Simulation summary

Calculations on zincblende magnesium selenide (#216) with r2SCAN+rVV10 yield a mass density of 3.29 g cm⁻³ and a cohesive energy of the solid of 3.71 eV atom⁻¹. As measured, MgSe (phase not stated) has a density of 4.21 g/cm³ and a cohesive energy of 662 kJ/mol (heats of formation).